First-principles data

Compound; Case; Method; Remark; Result
Si0.5Ge0.5(100)-(2×1), with one H on each dimer atom; etch step (*Si)2(*SiH)GeH + H2O(g) → (*Si)(*SiH)GeH(OH) + *SiH (H2O breaking the Ge-Si back bond), starting geometry around one Ge atom: Ge-H bond of 1.54 Å, Ge-Si bonds of 2.40, 2.41 and 2.44 Å, in a cell of 1.22 nm²; rev-vdW-DF2//r²SCAN+rVV10; "r2SCAN+rVV10 missed its lab check on barriers; one random arrangement of the alloy"; "activation energy from the adsorbed state 1.73 eV; ΔETS (relative to the separated reactants) 1.52 eV; reverse activation energy 0.88 eV; max_(i<j) (Ej − Ei) along the reaction path 1.73 eV"
wurtzite Al0.67Sc0.33N with Ca on 6.25% of the cation sites and compensating vacancies on 2.08% of the N sites; stress-free, one quasi-random Al29Sc16Ca3N47 cell; r²SCAN+rVV10; -; "ECN of Al 3.9; mean interatomic distance from Al to its bonded neighbors 1.906 Å; ECN of Sc 4.0; mean interatomic distance from Sc to its bonded neighbors 2.089 Å; ECN of Ca 3.8; mean interatomic distance from Ca to its bonded neighbors 2.297 Å"